the β-CsBiS₂ (001) surface (film 3.6 angstroms in thickness) was studied in r2SCAN, where its EA equals 2.10 eV.